First-principles data

compound  symmetry  system  theory  remark  ΔBE(Zr 3d) vs. defect-free bulk [eV]
zircon-type O4SiZr  -  La incorporated on the Zr sublattice, charge -1, atom: Zr with 8 O at 2.12 to 2.39 Å, 3.7 Å from the defect  PBEsol ΔSCF on r²SCAN geometries  such values missed their lab check, which had only other elements  -0.27
monoclinic O2Zr  P21/c, #14  O-site vacancy adjacent to Ga incorporated on the Zr sublattice, charge -3, on the O site with 3 Zr at 2.05 to 2.16 Å, atom: Zr with 6 O at 2.08 to 2.24 Å and 1 Ga at 2.75 Å, 2.1 Å from the defect  PBEsol ΔSCF on r²SCAN geometries  such values missed their lab check, which had only other elements  -1.79